When Mg6ZnS7 (space group No. 166) (-1% uniaxial strain parallel to [0001]) is calculated with PBEsol, the length of lattice vector a is 3.655 Å, the cell parameter along the c axis is 61.84 Å, the theoretical density is 3.032 g/cm^3, the average distance from each atom to its closest neighbor is 2.568 Å, the min. Zn–1NN distance is 2.531 Å and the longest center-to-vertex distance in the Zn coordination polyhedron is 2.531 Å.

When AlGaMgO4 (space group No. 160) (at p = 9 GPa) is calculated with PBEsol, the length of lattice vector a is 3.104 Å, the cell parameter along the c axis is 24.86 Å, the theoretical density is 4.443 g/cm^3, the average distance from each atom to its closest neighbor is 1.898 Å, the min. Al–1NN distance is 2.000 Å and the longest center-to-vertex distance in the Al coordination polyhedron is 2.004 Å.

We ran PBE+U on Cd3Cr4O6F6 (space group No. 217) and found that its length of lattice vector a is 8.857 Å.

We ran PBEsol on PdNiSi2 (space group No. 99) and found that its length of lattice vector a is 3.222 Å, its cell parameter along the c axis is 4.893 Å, its theoretical density is 7.235 g/cm^3 and its average distance from each atom to its closest neighbor is 2.359 Å.

When Zr4Mo2CN (space group P-3m1) is calculated with PBE, the length of lattice vector a is 3.187 Å, the cell parameter along the c axis is 14.77 Å, the theoretical density is 7.452 g/cm^3 and the average distance from each atom to its closest neighbor is 2.454 Å.

We ran r²SCAN on InGa5SbAs5 (space group No. 156) (biaxially strained by +2% in the (0001) plane) and found that its length of lattice vector a is 4.198 Å, its cell parameter along the c axis is 20.03 Å, its theoretical density is 5.212 g/cm^3, its average distance from each atom to its closest neighbor is 2.481 Å, its min. In–1NN distance is 2.605 Å and its longest center-to-vertex distance in the In coordination polyhedron is 2.825 Å.

We ran PBEsol on Sb3N5 (space group No. 63) (+1.2% uniaxial strain parallel to [001]) and found that its length of lattice vector a is 3.991 Å, its unit cell dimension b is 10.56 Å, its cell parameter along the c axis is 10.49 Å, its theoretical density is 6.536 g/cm^3, its average distance from each atom to its closest neighbor is 2.058 Å and its min. N–1NN distance is 2.014 Å.

When GeSi3O8 (space group No. 5) is calculated with PBE, the length of lattice vector a is 7.185 Å, the unit cell dimension b is 7.177 Å, the cell parameter along the c axis is 7.083 Å, the theoretical density is 2.590 g/cm^3, the average distance from each atom to its closest neighbor is 1.650 Å and the conventional-cell β is 90.30 °.

We ran PBE on Sc3In2N5 (space group I4/mmm) and found that its length of lattice vector a is 3.240 Å, its cell parameter along the c axis is 23.13 Å, its theoretical density is 5.943 g/cm^3 and its average distance from each atom to its closest neighbor is 2.256 Å.